First-principles data

low-density non-crystalline InGaZnO4 (mass density 5.24 g/cm³), O atom (neighbours Ga at 1.84 Å (which has 4 O), In at 2.11 Å (5 O), In at 2.12 Å (4 O); 2.98 Å from the defect) at an O vacancy (charge +2; the missing O was bonded to 2 In and 2 Zn; nearest metals Zn at 2.3 Å, In at 2.5 Å, Zn at 3.1 Å, Ga at 3.3 Å and In at 3.3 Å), spectral broadening 1 eV, measured ZnO peak used as the energy calibration standard; r2SCAN with a full core hole (remark: not checked against measurements; a learned potential made the glass); peak cross-section of the O K-edge absorption (1st of 2 peaks): 0.86 Mb; peak cross-section of the O K-edge absorption (2nd of 2 peaks): 1.10 Mb
amorphous indium gallium zinc oxide with an atomic ratio of In:Ga:Zn = 1:3:6, O atom (neighbours Ga at 1.83 Å (which has 4 O), Zn at 2.05 Å (4 O), Zn at 2.20 Å (4 O), In at 2.24 Å (5 O); 3.28 Å from the defect) at an O vacancy (charge +2; the missing O was bonded to 1 Ga and 3 Zn; nearest metals Zn at 2.1 Å, Zn at 2.4 Å, Ga at 2.5 Å, Ga at 2.9 Å and Zn at 3.2 Å), spectral broadening 1 eV, measured ZnO peak used as the energy calibration standard; LAK with a full core hole on r2SCAN geometries (remark: not checked against measurements; a learned potential made the glass; the structure isn't a minimum in HSE06; includes a lasting rearrangement of the glass); peak cross-section of the O K-edge absorption (1st of 2 peaks): 0.92 Mb; peak cross-section of the O K-edge absorption (2nd of 2 peaks): 0.91 Mb
amorphous indium gallium zinc oxide with an atomic ratio of In:Ga:Zn = 5:1:3, O atom (neighbours Zn at 2.00 Å (which has 4 O), In at 2.17 Å (6 O), In at 2.17 Å (5 O), In at 2.20 Å (5 O); 2.75 Å from the defect) at an O vacancy (charge +2; the missing O was bonded to 3 In and 1 Zn; nearest metals In at 2.3 Å, In at 2.3 Å, Zn at 2.6 Å, In at 2.6 Å and In at 3.7 Å), spectral broadening 1 eV, measured ZnO peak used as the energy calibration standard; r2SCAN with half a core hole (remark: not checked against measurements; a learned potential made the glass); peak cross-section of the O K-edge absorption (1st of 3 peaks): 0.75 Mb; peak cross-section of the O K-edge absorption (2nd of 3 peaks): 0.99 Mb; peak cross-section of the O K-edge absorption (3rd of 3 peaks): 0.75 Mb
Ga2O3 in the amorphous state, O atom (neighbours Ga at 1.88 Å (which has 5 O), Ga at 1.92 Å (4 O), Ga at 1.99 Å (6 O)), non-defective cell, melt-quench realization 4, spectrum broadened by 1 eV, photon energies calibrated using the experimental ZnO peak; r2SCAN with a full core hole (remark: not checked against measurements; a learned potential made the glass); peak cross-section of the O K-edge absorption (1st of 3 peaks): 1.02 Mb; peak cross-section of the O K-edge absorption (2nd of 3 peaks): 0.81 Mb; peak cross-section of the O K-edge absorption (3rd of 3 peaks): 0.43 Mb
amorphous indium gallium zinc oxide with an atomic ratio of In:Ga:Zn = 2:1:1, O atom (neighbours Zn at 1.83 Å (which has 3 O), In at 2.06 Å (5 O), In at 2.17 Å (6 O)), non-defective cell, melt-quench realization 1, spectrum broadened by 1 eV, photon energies calibrated using the experimental ZnO peak; r2SCAN with a full core hole (remark: not checked against measurements; a learned potential made the glass); peak cross-section of the O K-edge absorption (1st of 3 peaks): 1.21 Mb; peak cross-section of the O K-edge absorption (2nd of 3 peaks): 0.63 Mb; peak cross-section of the O K-edge absorption (3rd of 3 peaks): 0.60 Mb
amorphous In-Zn oxide (In:Zn = 1:3), O atom (neighbours Zn at 1.94 Å (which has 4 O), Zn at 1.99 Å (4 O), Zn at 2.00 Å (4 O), Zn at 2.22 Å (5 O)), defect-free, quenched sample 2, 1 eV broadening, energy scale calibrated to ZnO's measured peak; r2SCAN with half a core hole (remark: not checked against measurements; a learned potential made the glass); peak cross-section of the O K-edge absorption (1st of 4 peaks): 1.16 Mb; peak cross-section of the O K-edge absorption (2nd of 4 peaks): 0.90 Mb; peak cross-section of the O K-edge absorption (3rd of 4 peaks): 0.52 Mb; peak cross-section of the O K-edge absorption (4th of 4 peaks): 0.57 Mb
amorphous indium gallium zinc oxide with an atomic ratio of In:Ga:Zn = 3:1:2, O atom (neighbours Ga at 1.81 Å (which has 5 O), Zn at 2.01 Å (4 O), In at 2.09 Å (6 O), In at 2.48 Å (6 O)), non-defective cell, melt-quench realization 2, spectrum broadened by 1 eV, photon energies calibrated using the experimental ZnO peak; r2SCAN with a full core hole (remark: not checked against measurements; a learned potential made the glass); peak cross-section of the O K-edge absorption (1st of 5 peaks): 0.86 Mb; peak cross-section of the O K-edge absorption (2nd of 5 peaks): 0.94 Mb; peak cross-section of the O K-edge absorption (3rd of 5 peaks): 0.85 Mb; peak cross-section of the O K-edge absorption (4th of 5 peaks): 0.58 Mb; peak cross-section of the O K-edge absorption (5th of 5 peaks): 0.42 Mb
amorphous indium gallium zinc oxide with an atomic ratio of In:Ga:Zn = 3:1:1, O atom (neighbours Zn at 1.99 Å (which has 4 O), In at 2.14 Å (6 O), In at 2.23 Å (6 O), In at 2.35 Å (6 O)), non-defective cell, melt-quench realization 2, spectrum broadened by 1 eV, photon energies calibrated using the experimental ZnO peak; r2SCAN with half a core hole (remark: not checked against measurements; a learned potential made the glass); peak cross-section of the O K-edge absorption (1st of 3 peaks): 0.98 Mb; peak cross-section of the O K-edge absorption (2nd of 3 peaks): 1.19 Mb; peak cross-section of the O K-edge absorption (3rd of 3 peaks): 0.77 Mb
amorphous indium gallium zinc oxide with an atomic ratio of In:Ga:Zn = 1:3:2, O atom (neighbours Ga at 1.94 Å (which has 4 O), Ga at 1.94 Å (4 O), Zn at 2.11 Å (4 O), In at 2.24 Å (5 O); 3.72 Å from the defect) at an O vacancy (charge +2; the missing O was bonded to 2 In, 1 Ga and 1 Zn; nearest metals Ga at 2.1 Å, In at 2.3 Å, Zn at 2.5 Å, In at 2.7 Å and Ga at 3.6 Å), spectral broadening 1 eV, measured ZnO peak used as the energy calibration standard; LAK with a full core hole on r2SCAN geometries (remark: not checked against measurements; a learned potential made the glass; includes a lasting rearrangement of the glass); peak cross-section of the O K-edge absorption (1st of 3 peaks): 1.29 Mb; peak cross-section of the O K-edge absorption (2nd of 3 peaks): 0.82 Mb; peak cross-section of the O K-edge absorption (3rd of 3 peaks): 0.42 Mb
amorphous In-Ga-Zn oxide (In:Ga:Zn = 1:2:1), O atom (neighbours Ga at 1.91 Å (which has 5 O), Zn at 2.00 Å (4 O), In at 2.08 Å (5 O), Zn at 2.27 Å (5 O)), defect-free, quenched sample 3, 1 eV broadening, energy scale calibrated to ZnO's measured peak; r2SCAN with a full core hole (remark: not checked against measurements; a learned potential made the glass); peak cross-section of the O K-edge absorption (the only peak): 1.30 Mb
amorphous indium gallium zinc oxide with an atomic ratio of In:Ga:Zn = 2:2:1, mean spectrum of 8 random O atoms, non-defective cell, melt-quench realization 4, spectrum broadened by 1 eV, photon energies calibrated using the experimental ZnO peak; r2SCAN with half a core hole (remark: not checked against measurements; a learned potential made the glass); peak cross-section of the O K-edge absorption (1st of 3 peaks): 0.95 Mb; peak cross-section of the O K-edge absorption (2nd of 3 peaks): 0.90 Mb; peak cross-section of the O K-edge absorption (3rd of 3 peaks): 0.83 Mb
amorphous indium gallium zinc oxide with an atomic ratio of In:Ga:Zn = 5:1:6, O atom (neighbours Ga at 1.85 Å (which has 4 O), Zn at 2.03 Å (4 O), In at 2.12 Å (5 O); 3.22 Å from the defect) at an O vacancy (charge 0; the missing O was bonded to 3 In; nearest metals In at 1.3 Å, In at 2.2 Å, In at 3.0 Å, Zn at 3.3 Å and In at 3.3 Å), spectral broadening 1 eV, measured ZnO peak used as the energy calibration standard; r2SCAN with a full core hole (remark: not checked against measurements; a learned potential made the glass; includes a lasting rearrangement of the glass); peak cross-section of the O K-edge absorption (1st of 4 peaks): 1.08 Mb; peak cross-section of the O K-edge absorption (2nd of 4 peaks): 0.79 Mb; peak cross-section of the O K-edge absorption (3rd of 4 peaks): 0.64 Mb; peak cross-section of the O K-edge absorption (4th of 4 peaks): 0.37 Mb
a-InGaO (In:Ga = 3:1), O atom (neighbours Ga at 1.90 Å (which has 4 O), In at 2.24 Å (5 O), In at 2.24 Å (6 O), In at 2.30 Å (6 O)), non-defective cell, melt-quench realization 2, spectrum broadened by 1 eV, photon energies calibrated using the experimental ZnO peak; r2SCAN with a full core hole (remark: not checked against measurements; a learned potential made the glass); peak cross-section of the O K-edge absorption (1st of 2 peaks): 1.42 Mb; peak cross-section of the O K-edge absorption (2nd of 2 peaks): 0.74 Mb
In2O3 in the amorphous state, O atom (neighbours In at 2.10 Å (which has 5 O), In at 2.10 Å (5 O), In at 2.10 Å (5 O); 3.16 Å from the defect) at an O vacancy (charge +2; the missing O was bonded to 3 In; nearest metals In at 2.1 Å, In at 2.1 Å, In at 2.3 Å, In at 3.5 Å and In at 3.6 Å), spectral broadening 1 eV, measured ZnO peak used as the energy calibration standard; r2SCAN with half a core hole (remark: not checked against measurements; a learned potential made the glass; includes a lasting rearrangement of the glass); peak cross-section of the O K-edge absorption (1st of 2 peaks): 1.31 Mb; peak cross-section of the O K-edge absorption (2nd of 2 peaks): 0.69 Mb
amorphous indium gallium zinc oxide with an atomic ratio of In:Ga:Zn = 2:1:2, O atom (neighbours Zn at 1.95 Å (which has 4 O), In at 2.09 Å (6 O), In at 2.16 Å (6 O), In at 2.26 Å (6 O)), non-defective cell, melt-quench realization 2, spectrum broadened by 1 eV, photon energies calibrated using the experimental ZnO peak; r2SCAN with a full core hole (remark: not checked against measurements; a learned potential made the glass); peak cross-section of the O K-edge absorption (1st of 2 peaks): 1.04 Mb; peak cross-section of the O K-edge absorption (2nd of 2 peaks): 0.90 Mb